Compound  Symmetry  Functional  Shear modulus [GPa]  Young's modulus [GPa]
KTi12Sn2Bi4Sb8  Pmm2  r2SCAN+rVV10  21  55
Hf8C2O  C2/m  r2SCAN meta-GGA  86  217